Simulation summary

Calculations on lanthanum yttrium oxide (LaYO3) in P3m1, no. 156 (pressure: 3 GPa) with PBEsol yield a frequency of the lowest Γ-point optical mode (negative values denote imaginary frequencies) of 124.3 1/cm, a mean phonon thermal conductivity κ_ph at a temperature of 300 K of 6.392 W/m·K, a lattice thermal conductivity κ_⊥ (normal to c) at 300 K of 6.266 W/m·K, a κ_L,c(300 K) of 6.646 W/m·K and a mean phonon thermal conductivity κ_ph at 300 K, excluding phonon-isotope scattering of 6.394 W/m·K.